alpha-Ti in P63/mmc (-1% uniaxial strain along [11-20]) was studied in HSE (remark: without LO-TO splitting), where its ω_max(Γ) equals 179 cm^-1.

Within PET-OMAD-S (machine-learned potential), orthorhombic Be₂HgZnTe₄ in Pmm2 (remark: without LO-TO splitting) is found to have an ω_max(Γ) of 452 cm^-1.